At the optB88-vdW//rev-vdW-DF2 level, the reaction CH3CH2I* → CH2CH2I* + H* on Ir(111) precovered with 1.9 (EtCp) per nm² (1.61 nm² cell) (remark: not checked against measurements) shows a reaction energy (each species adsorbed separately) of 0.10 eV.

According to HSE06-D3(BJ)//r²SCAN+rVV10, the reaction Al(PMe3)* + 3 F* → Al vacancy + AlF3(PMe3)(g) at a top Al atom (originally bonded to 6 F) on α-AlF3(01-12) at its sixfold site (1.92 nm² cell) (remark: not checked against measurements; a state may be metastable) has a desorption energy of the etch product of 5.44 eV.

At the r²SCAN on r²SCAN+rVV10 geometries level, a surface O atom (bonded to 2 Si, and to Al of the adsorbate; 3.0 Å below the adsorbate-free surface's top heavy atom) beside the adsorbed product of the step O-H* + AlMe3 → O-AlMe2* + CH4 on dried amorphous SiO2, with strained, exposed Si and 1.4 free OH per nm² (coverage 0.69 per nm²) (remark: one small patch, and a learned potential made the glass; the surface is metastable, as it has a lower form; the product may have lower forms) shows a Bader charge of O (ground state) of -1.66 e and a Bader charge of O (with the core hole, counting its charge) of -0.96 e.

According to rev-vdW-DF2, CO2* → CO* + O* on Ni/Si-terminated NiSi(111) with 8.6 CO per nm² already adsorbed (1.16 nm² of surface per periodic cell) (remark: this method missed its lab check on clean surfaces' barriers; any barrier to entering the layer is left out) has an energy of the transition state relative to the gas-phase reactant of 0.01 eV.

According to optB88-vdW//rev-vdW-DF2, the Co(CO)3(NO)* → Co(CO)2(NO)* + CO* step on a mixed Al/Co-terminated CoAl(110) slab carrying 2.2 co-adsorbed CH3CH(CH2)CH3 per nm² (0.91 nm² of surface per periodic cell) (remark: the same calculation in rev-vdW-DF2 missed its lab check on clean surfaces' barriers; an adsorbed state may be short-lived; it may split as it lands; the saddle is mainly another motion than the bond's breaking) has an activation barrier from the adsorbed reactant of 0.01 eV.

According to r²SCAN on HSE06 geometries, an oxygen–sulfur defect pair (OAs–SAs) in AsGa (charge +1, spin 1/2, about Cs symmetry, nucleus: S with 4 Ga at 2.44 to 2.50 Å, part of the defect, 2.5 Å from the atom with the most spin) (remark: this charge is never the stable one) has a quadrupole coupling eQVzz/h of ³³S of 2.55 MHz and a net spin on the atom (in its Voronoi cell) of 0.063 electrons.

At the DFT (r2SCAN) level, a carbon–magnesium defect pair (CO–MgHf) in monoclinic HfO2 (-2 charge state, on the oxygen site with 3 hafnium neighbors between 2.04 and 2.14 Å) (remark: such values missed their lab check, which had only other elements; the frozen core may make Hf's shifts 10 to 20% too large) shows an initial-state Hf 4f binding-energy shift from the perfect crystal (one atom 2.2 Å from the defect's centre) of -0.69 eV, an initial-state Hf 4f binding-energy shift from the perfect crystal (one atom 2.3 Å from the defect's centre) of -0.88 eV and an initial-state Hf 4f binding-energy shift from the perfect crystal (one atom 3.6 Å from the defect's centre) of -0.58 eV.

At the r²SCAN ΔSCF level, Se on C's site in 4H-SiC in P63mc (4H polytype, charge 0, on the C site with 4 Si at 1.88 to 1.90 Å, atom: Se with 4 Si at 2.24 to 2.47 Å, part of the defect) (remark: such values missed their lab check, which had only other elements) shows a core-level Se 3d binding-energy shift (relative to Se on C's site at charge +2) of -1.32 eV, an initial-state part of the Se 3d shift (relative to Se on C's site at charge +2) of -1.30 eV and a final-state (screening) part of the Se 3d shift (relative to Se on C's site at charge +2) of -0.02 eV.

At the DFT (r2SCAN) level, an O atom (bonded to 1 In and 2 Ga; 2.85 Å from the defect) at interstitial H (charge -1; as a hydroxyl; nearest metals Ga at 2.4 Å, Zn at 2.5 Å, Ga at 2.8 Å, In at 2.8 Å and Zn at 3.0 Å) in non-crystalline In–Ga–Zn oxide with [In]:[Ga]:[Zn] = 1:4:1 (remark: not checked against measurements; a learned potential made the glass; metals trap two of the electrons, and in HSE06 such forms are almost never as stable as charge +1; without the cell's charged background, about 0.2 eV higher per unit of positive charge; with the core hole its sign may differ) shows an initial-state O 1s binding-energy shift (relative to its element's mean in the defect-free film) of -0.38 eV and an initial-state O 1s binding-energy shift (relative to the same atom without the defect) of 0.05 eV.

At the harmonic transition-state theory on rev-vdW-DF2 level, dissociation of adsorbed SiBrCH3 into SiCH3* and Br* on Si-terminated Mo5Si3(110) (remark: this method missed its lab check on barriers) shows a log10 of the forward rate constant in s⁻¹ (200 °C) of 7.4, a log10 of the forward rate constant in s⁻¹ (300 °C) of 8.3, a log10 of the forward rate constant in s⁻¹ (400 °C) of 8.9 and a log10 of the backward rate constant in s⁻¹ (300 °C, per site at unit coverages) of 3.6.

At the RPBE at r²SCAN's lattice level, an aluminum–germanium defect pair (AlLa–GeLa) in A-type La2O3 (charge -1, C1 but nearly Cs symmetry, local vibrational mode: the highest of 4, mainly a stretch of O-Al) (remark: its lab check passed, but had no case like this) shows a harmonic wavenumber of 694 cm-1.

According to DFT (r2SCAN), an In atom (bonded to 5 O; 3.70 Å from the defect) at interstitial H (charge +1; as a hydroxyl; nearest metals Zn at 2.4 Å, Zn at 2.4 Å, Zn at 2.5 Å, Zn at 2.6 Å and In at 2.8 Å) in amorphous In-Zn oxide (In:Zn = 1:2) (remark: not checked against measurements; a learned potential made the glass; without the cell's charged background, about 0.2 eV higher per unit of positive charge; with the core hole its sign may differ) has an initial-state In 1s binding-energy shift (relative to its element's mean in the defect-free film) of 0.18 eV and an initial-state In 1s binding-energy shift (relative to the same atom without the defect) of 0.02 eV.